First-principles data

bare (111)-oriented rhodium surface, intact adsorbed tBuOH, surface concentration Γ = 1.01 nm⁻² / r2SCAN on r2SCAN+rVV10 geometries / surface work function in the presence of the adsorbate 3.96 eV
clean TiN(100), adsorbed product of the step ZnEt* → Zn* + Et* (earlier: ZnEt2 dissociates at its bond to Et), surface concentration Γ = 0.86 nm⁻² / r2SCAN on r2SCAN+rVV10 geometries (remark: the product may have lower forms) / surface work function in the presence of the adsorbate 3.30 eV